Crystal & Case & Method & Remark & Increase in s-electron count within the atomic sphere relative to the same atom without the defect \\
\hline
amorphous InGaZnO4 & In atom (with a share of the trapped electrons; neighbours O at 2.09, 2.12 and 2.19 Å; nearest metal Zn at 2.65 Å; 1.49 Å from the defect) at an O vacancy (charge 0; the missing O was bonded to 1 In and 3 Zn; nearest metals In at 1.5 Å, Zn at 2.0 Å, Zn at 2.1 Å, Zn at 2.2 Å and Ga at 3.9 Å) & DFT (r2SCAN) & a learned potential made the glass & 0.16 \\